| formula | case | functional | remark | result |
|---|---|---|---|---|
| gas-phase dissociation InMe(NCO) → InMe + NCO | - | ωB97M-V//ωB97X-D3(BJ) | not checked against measurements | bond dissociation energy at 0 K 2.57 eV |
| oxygen interstitial close to the amorphous HfO₂/amorphous InGaZnO₄ interface | distance to interface 1 = 1.4 Å, in a-InGaZnO₄, CN(O) = 1 at q = +2, CN(Ga) = 1 and CN(Zn) = 3 at q = -2 | HSE06 hybrid DFT | one site in one model; the glass itself may hold the carrier; includes a wider rearrangement of the stack; the defect moves or rebonds away from this site; this method missed its lab check; includes rebonding | offset ΔQ of the potential energy minima in the configuration coordinate diagram, 0/-2 11.9 amu^½ Å |
| amorphous SiO2 with 4.1 OH per nm² | reaction Ru(tmm)(CO)3 → Ru(tmm)(CO)2* + CO (Ru(tmm)(CO)3 = tricarbonyl(trimethylenemethane)ruthenium) at a full inhibitor layer of tris(dimethylamino)(methyl)silane (bound by SiMe(NMe2)3 + H* → SiC5H15N2* + C2H7N; 1.4 per nm²), 1.45 nm² cell, gas at 10 Pa | transition-state theory on r2SCAN+rVV10 | not checked against measurements; one patch of a glass that a learned potential made; the slab has a lower form; with estimated vibrations | lg(r_net / s⁻¹) per site, competing pathways excluded, T = 150 °C -17.2; lg(r_net / s⁻¹) per site, competing pathways excluded, T = 250 °C -14.2; lg(r_net / s⁻¹) per site, competing pathways excluded, T = 350 °C -12.2 |
| near-interface N dangling bond with three Ga back bonds for SiO₂ on polar-oriented GaN | 0.8 Å into the GaN from interface 2, the N face, (000-1), of GaN against SiO2, total charge 0, reaction: N• + H2 → N-H + H | r2SCAN + harmonic transition-state theory | one path at one site in one model; a higher saddle may be missing; only H's modes are counted; no tunnelling; not checked against measurements | forward H/D kinetic isotope effect at 125 °C 1.1; forward H/D kinetic isotope effect at 400 °C 1.3; reverse-rate isotope ratio, H over D, at T = 125 °C 1.0; reverse-rate isotope ratio, H over D, at T = 400 °C 1.1 |